an O vacancy occupied by two H in amorphous InGaZnO4 (per-site values, averaged) was studied in HSE06 (remark: a learned potential made the glass; not checked against measurements), where its lowest energy barrier for converting two metal-bonded hydrogen atoms into one metal-bonded hydrogen and a hydroxyl group in a single hop (charge state 0) equals 1.34 eV and its lowest elementary-step migration energy of metal-bound H to another metal, charge 0 equals 0.77 eV.